DFT results

compound & symmetry & system & method & remark & result \\
\hline
Ir-Co compound IrCo5 & Cm & - & PBEsol+DMFT & - & maximum PM-phase persistent d-shell moment 0.731 μ_B; largest instantaneous d-electron local moment 1.617 μ_B; quasiparticle mass enhancement factor m*/m_b 1.961 \\
Ga2In5AsSb6 & P1 & neutral vacant Sb site (Va_Sb) (site 1 of 6), 28-atom cell, from the pure elements & DFT-HSE06 & doubtful: it includes the strain energy of another functional's geometry & E_f 3.3 eV \\